First-principles data

Task: estimate the r2SCAN meta-GGA result for substitutional Mg (Ni site) at the (110) twin boundary of NiSi in the MnP structure (solute coverage 1.47 atoms/nm²).
Answer: shortest Mg–Si interatomic distance 2.49 Å, shortest Mg–Ni interatomic distance 2.62 Å, QTAIM (Bader) atomic charge of the Mg solute 1.60 e and Δδn (normal expansion, relative to clean GB) 0.10 Å

Task: estimate the r2SCAN meta-GGA result for Mg on the Co site at the Σ11 (113)[1-10] symmetric tilt grain boundary of fluorite-structured CoSi2 (solute coverage 1.07 atoms/nm²).
Answer: shortest Mg–Si interatomic distance 2.50 Å, shortest Mg–Co interatomic distance 2.60 Å and Δδn (normal expansion, relative to clean GB) 0.02 Å